First-principles data

compound, symmetry, method, result
rhombohedral Cs4RbK3Br8, R-3m, r2SCAN+rVV10, mean Bader basin volume (Cs) 40.3 Å³; mean Bader basin volume (Rb) 29.1 Å³; mean Bader basin volume (K) 22.9 Å³; mean Bader basin volume (Br) 48.5 Å³
tetragonal Sr2Pd7ZnP3, I-4m2, r2SCAN, mean Bader basin volume (Sr) 16.8 Å³; mean Bader basin volume (Pd) 18.4 Å³; mean Bader basin volume (Zn) 12.0 Å³; mean Bader basin volume (P) 17.6 Å³
tetragonal Sc4Si2N, I4/mmm, r2SCAN, mean Bader basin volume (Sc) 11.4 Å³; mean Bader basin volume (Si) 33.9 Å³; mean Bader basin volume (N) 13.1 Å³
monoclinic MnPd3Au, C2/c, r2SCAN, mean Bader basin volume (Mn) 11.0 Å³; mean Bader basin volume (Pd) 16.0 Å³; mean Bader basin volume (Au) 18.1 Å³
Sr2GaGeTe5, Cmc21, r2SCAN+rVV10, mean Bader basin volume (Sr) 20.3 Å³; mean Bader basin volume (Ga) 17.6 Å³; mean Bader basin volume (Ge) 20.2 Å³; mean Bader basin volume (Te) 41.2 Å³
tetragonal Y5Ru3, I4/mcm, r2SCAN, mean Bader basin volume (Y) 18.0 Å³; mean Bader basin volume (Ru) 32.9 Å³
C13H13N3O6, P-1, r2SCAN+rVV10, mean Bader basin volume (C) 8.4 Å³; mean Bader basin volume (H) 5.6 Å³; mean Bader basin volume (O) 16.7 Å³; mean Bader basin volume (N) 9.3 Å³
orthorhombic Nb2VSb, Ama2, r2SCAN, mean Bader basin volume (Nb) 16.6 Å³; mean Bader basin volume (V) 12.8 Å³; mean Bader basin volume (Sb) 23.1 Å³
orthorhombic CoSbTe3, Pnma, r2SCAN+rVV10, mean Bader basin volume (Co) 12.4 Å³; mean Bader basin volume (Sb) 26.6 Å³; mean Bader basin volume (Te) 30.7 Å³
monoclinic Sr2Au9Al3, C2/c, r2SCAN, mean Bader basin volume (Sr) 16.9 Å³; mean Bader basin volume (Au) 24.4 Å³; mean Bader basin volume (Al) 7.3 Å³
cubic HfTiCoNi, F-43m, r2SCAN, mean Bader basin volume (Hf) 13.8 Å³; mean Bader basin volume (Ti) 10.5 Å³; mean Bader basin volume (Co) 17.3 Å³; mean Bader basin volume (Ni) 17.1 Å³
hexagonal Ti6CuAl, P-6m2, r2SCAN, mean Bader basin volume (Ti) 14.5 Å³; mean Bader basin volume (Cu) 20.8 Å³; mean Bader basin volume (Al) 21.9 Å³
Cs3Np2Br9, R-3c, r2SCAN+U, mean Bader basin volume (Cs) 42.1 Å³; mean Bader basin volume (Np) 22.3 Å³; mean Bader basin volume (Br) 42.5 Å³
monoclinic Tl4TiSe4, P2_1/c, r2SCAN+rVV10, mean Bader basin volume (Tl) 30.6 Å³; mean Bader basin volume (Ti) 11.2 Å³; mean Bader basin volume (Se) 34.7 Å³
YIn3Se6, P21/m, r2SCAN+rVV10, mean Bader basin volume (Y) 15.2 Å³; mean Bader basin volume (In) 17.1 Å³; mean Bader basin volume (Se) 30.0 Å³
triclinic Al(C4O4)(OH)·3H2O, P-1, r2SCAN+rVV10, mean Bader basin volume (Al) 3.1 Å³; mean Bader basin volume (H) 1.6 Å³; mean Bader basin volume (C) 7.4 Å³; mean Bader basin volume (O) 16.3 Å³
monoclinic Mn3Cr3Sn2O16, Cm, r2SCAN+U, mean Bader basin volume (Mn) 6.7 Å³; mean Bader basin volume (Cr) 6.9 Å³; mean Bader basin volume (Sn) 10.2 Å³; mean Bader basin volume (O) 12.9 Å³
rhombohedral Y4Ag3Ga, R-3m, r2SCAN, mean Bader basin volume (Y) 17.2 Å³; mean Bader basin volume (Ag) 29.9 Å³; mean Bader basin volume (Ga) 30.6 Å³
orthorhombic V3FeRu2, Cmmm, r2SCAN, mean Bader basin volume (V) 9.7 Å³; mean Bader basin volume (Fe) 13.2 Å³; mean Bader basin volume (Ru) 17.8 Å³
Sc2SbTe, R3m, r2SCAN+rVV10, mean Bader basin volume (Sc) 12.7 Å³; mean Bader basin volume (Sb) 37.8 Å³; mean Bader basin volume (Te) 38.6 Å³
rhombohedral LiTaF6, R-3, r2SCAN, mean Bader basin volume (Li) 2.9 Å³; mean Bader basin volume (Ta) 8.6 Å³; mean Bader basin volume (F) 15.5 Å³
monoclinic C13H8O3S, C2/c, r2SCAN+rVV10, mean Bader basin volume (C) 10.3 Å³; mean Bader basin volume (H) 5.8 Å³; mean Bader basin volume (O) 18.0 Å³; mean Bader basin volume (S) 6.7 Å³
Ca4Mn3AlO10, Pm, r2SCAN+U, mean Bader basin volume (Ca) 11.8 Å³; mean Bader basin volume (Mn) 8.9 Å³; mean Bader basin volume (Al) 3.5 Å³; mean Bader basin volume (O) 13.9 Å³
orthorhombic Cs5AtBr4, Immm, r2SCAN+rVV10, mean Bader basin volume (Cs) 41.6 Å³; mean Bader basin volume (At) 66.1 Å³; mean Bader basin volume (Br) 49.7 Å³
tetragonal ScTa2Ru3, P4/mmm, r2SCAN, mean Bader basin volume (Sc) 9.9 Å³; mean Bader basin volume (Ta) 13.4 Å³; mean Bader basin volume (Ru) 19.6 Å³
NaNiPaSe3, Cmcm, r2SCAN, mean Bader basin volume (Na) 10.1 Å³; mean Bader basin volume (Ni) 14.2 Å³; mean Bader basin volume (Pa) 19.8 Å³; mean Bader basin volume (Se) 31.7 Å³
monoclinic LaFe3Al9, C2/m, r2SCAN, mean Bader basin volume (La) 20.8 Å³; mean Bader basin volume (Fe) 19.8 Å³; mean Bader basin volume (Al) 13.7 Å³
triclinic PdTeI2, P-1, r2SCAN+rVV10, mean Bader basin volume (Pd) 18.8 Å³; mean Bader basin volume (Te) 26.9 Å³; mean Bader basin volume (I) 39.7 Å³
triclinic Ni3RhIr, P-1, r2SCAN, mean Bader basin volume (Ni) 10.3 Å³; mean Bader basin volume (Rh) 13.9 Å³; mean Bader basin volume (Ir) 15.8 Å³
orthorhombic AgScGeS3, Pnma, r2SCAN, mean Bader basin volume (Ag) 20.9 Å³; mean Bader basin volume (Sc) 10.6 Å³; mean Bader basin volume (Ge) 18.3 Å³; mean Bader basin volume (S) 25.2 Å³
tetragonal YPt2GaSi, P4/nmm, r2SCAN, mean Bader basin volume (Y) 15.0 Å³; mean Bader basin volume (Pt) 24.1 Å³; mean Bader basin volume (Ga) 14.1 Å³; mean Bader basin volume (Si) 11.2 Å³
triclinic CaNbF6, P-1, r2SCAN, mean Bader basin volume (Ca) 12.0 Å³; mean Bader basin volume (Nb) 10.6 Å³; mean Bader basin volume (F) 17.4 Å³